β-Si3N4(0001) with 6.0 NH2 and 6.0 NH per nm², reaction N-SiH2(NHtBu)* + NH2 → N-SiH(NHtBu)* + NH3 (hydrogen abstraction by a radical; following N-H* + SiH2(NHtBu)2 → N-SiH2(NHtBu)* + tBuNH2; the grafted Si is bonded to one NH of the surface), 1.50 nm² cell by RPBE//r²SCAN+rVV10 (remark: not checked against measurements) => reaction energy (from the separated reactants to the separated products) -0.91 eV, reaction energy (from the separated reactants to the separated products, at the best site found) -1.15 eV, reaction energy (from the separated reactants to the adsorbed products, before desorption) -0.91 eV, desorption energy of the gaseous product -0.01 eV